DFT results

Crystal; System; Functional; Remark; Result
reaction Mo(PhEt)2* → Mo(cyclo[C(CHCH3)CHCHCHCHCH])(PhEt)* + H* on Mo(110) precovered with 4.6 O per nm²; 1.75 nm² cell, PhEt: ethylbenzene; harmonic transition-state theory on RPBE//rev-vdW-DF2; "any barrier to entering the layer is left out; may be too fast, as any rise to the separated fragments isn't counted"; log10 of the unblocked reaction probability per gas-surface encounter at 300 °C (no blocking by the layer) -12.9
the reaction RhCl(CO)2* → Rh(CO)2* + Cl* on Rh(111) precovered with 23.8 B per nm²; 1.01 nm² cell; harmonic transition-state theory on RPBE//rev-vdW-DF2; "the layer has a lower arrangement that the search missed; the barrier may be too high, as the path starts above the reactants' lowest state; the saddle has no imaginary mode on a rigid slab; the surface itself rearranges; the layer rearranges into a lower form than its reference; may be too fast, as any rise to the separated fragments isn't counted"; log10 of the reactive sticking probability at 300 °C 0.0